Crystal & Space group & System & Method & Remark & Result \\
\hline
GaTaO$_{4}$ (gallium tantalate) & Pnc2 & (110) slab, 8.5 Å thick film & LDA & - & ionization potential 8.60 eV \\
Mg$_{5}$Sb & Cmmm & manganese on the magnesium site (Mn$_{Mg}$) (site 2 of 3), sublattice concentration 1/30 & r2SCAN+rVV10 & - & DOS within ~0.4 eV of E$_{F}$ 0.376 states/eV per atom; DOS spin polarization near E$_{F}$ -1.52 %; net spin magnetic moment per cell 3.982 Bohr magnetons; largest on-site spin moment 4.281 Bohr magnetons \\
scheelite-type cesium pertechnetate & - & - & LDA & doubtful: it relaxed to a cell whose proportions differ from the given one's by over 8% & formation enthalpy -2.05 eV atom⁻¹ \\
Al$_{5}$Ag$_{2}$RhCo$_{2}$ & Amm2 & - & MACE-MPA-0 (machine-learned potential) & doubtful: it relaxed to a cell whose proportions differ from the given one's by over 8% & volume 14.2 A^3/atom \\
InTlKF$_{7}$ & Amm2 & - & PBE0 & doubtful: it includes the strain energy of another functional's geometry & mixing enthalpy with respect to Cmmm KTl$_{2}$F$_{7}$ and Cmmm KIn$_{2}$F$_{7}$ 4.275 meV atom⁻¹ \\
tetragonal lead titanate & - & zirconium on the lead site (Zr$_{Pb}$), sublattice concentration 1/8 & r2SCAN+rVV10 & - & calculated widest DOS gap near the Fermi level E$_{F}$ 2.612 eV; calculated HOMO-LUMO gap 0.000 eV \\
Zr4CuC2N & R-3m & neutral N-on-C antisite, 32-atom cell, from the pure elements & optPBE-vdW & doubtful: it includes the strain energy of another functional's geometry & formation energy E$_{f}$ -1.85 eV \\
NbTaSr$_{3}$O$_{8}$ & R3m & - & MS2 & - & formation enthalpy -2.96 eV atom⁻¹ \\
Mn3Al5 & P4/mmm & - & PBEsol+DMFT & - & maximum long-time d-shell magnetic moment in the paramagnetic phase 1.396 Bohr magnetons; largest instantaneous d-electron local moment 2.272 Bohr magnetons; m*/m$_{band}$ 2.522 \\
Ga$_{2}$BaGe$_{2}$ & Cmcm & - & PBEsol & - & wavenumber of the lowest-lying optical phonon at the Brillouin zone centre (negative if imaginary) 55.54 1/cm \\
(110)-oriented Sn$_{4}$MnTe$_{5}$ surface & I4 & 13.8 Å thick film & PBEsol & not the ground state & γ$_{surf}$ 0.32 J/m2 \\
MnAlSi & I4mm & (110) surface, 8.5 Å film & vdW-DF-C09 & doubtful: it includes the strain energy of another functional's geometry & γ$_{surf}$ 2.31 J/m2 \\
GaAgMgCaSe$_{4}$ & I$\bar{4}$ & - & MS2 & - & effective mass of electrons 0.19 m0 \\
Sc3TiIr4 & P4/mmm & - & PBEsol & - & formation enthalpy -0.95 eV atom⁻¹ \\
(10$\bar{1}$1)-oriented Mn$_{7}$Zr$_{6}$ surface & R$\bar{3}$m & 8.4 Å thick film & PBEsol & doubtful & average nearest-neighbor distance 2.505 Å; slab thickness between the outermost nuclei 7.853 Å \\
Al$_{2}$CuAg$_{2}$ & R3m & - & r2SCAN+rVV10 & - & DOS within ~0.4 eV of E$_{F}$ 0.277 states/eV per atom \\
Sn$_{3}$AlCu$_{4}$La$_{2}$ & P$\bar{4}$m2 & neutral copper vacancy (V$_{Cu}$) (site 2 of 3), supercell of 30 atoms & PBEsol & - & DOS within ~0.4 eV of E$_{F}$ 0.439 states/eV per atom \\
Ni$_{5}$Ta & C2/m & - & EAM (force field) & - & bulk modulus 201 GPa \\
CsNaMgO2 & C2/c & (110) surface, 10.0 Å film & LDA & doubtful: it includes the strain energy of another functional's geometry & γ$_{surf}$ 0.55 J/m2 \\
AlAuLu & P31m & hafnium on the lutetium site (Hf$_{Lu}$), sublattice concentration 1/9 & BEEF-vdW & doubtful: it includes the strain energy of another functional's geometry & substitution energy 0.75 eV \\
Pt$_{4}$S$_{4}$Se$_{3}$Te & P3m1 & neutral hydrogen interstitial defect (H$_{i}$), vs. pure elements, 36 atoms/cell & vdW-DF3-opt1 & doubtful: it includes the strain energy of another functional's geometry & formation energy E$_{f}$ 0.38 eV \\
AgCuF6 & R-3 & (11-20) surface, 5.2 Å film & HISS & - & calculated bandgap 2.89 eV \\
Zr$_{3}$HfSe$_{8}$ & R$\bar{3}$m & atomically thin sheet, 3-layer stack & rev-vdW-DF2 & - & CBM depth below vacuum 5.43 eV \\
WGe$_{2}$ (tungsten digermanide) & Pnma & (001) slab, 17.1 Å thick film & PET-OMat-S (machine-learned potential) & - & γ$_{surf}$ 2.02 J/m2 \\